Formula & Symmetry & System & Functional & Result \\
\hline
cubic Sn6SiO8 & F-43m & - & DD-r2SCANH with spin-orbit coupling & calculated bandgap 2.80 eV \\
orthorhombic Lu3GeSe2(103) & Immm & - & r2SCAN+rVV10 & vacuum work function 3.11 eV \\
monoclinic V12O29 & C2/m & - & r2SCAN+U & mass density 3.58 g/cc; energy above the convex hull of competing phases 31 meV atom⁻¹; N(EF) 0.08 per eV per atom \\
Ga4TiO8 & C2/m & interstitial H & the study of a defect (r2SCAN, against HSE06's band edges, with one trapped carrier's self-interaction removed) & defect formation energy at mid-gap under the most favorable growth conditions -0.39 eV \\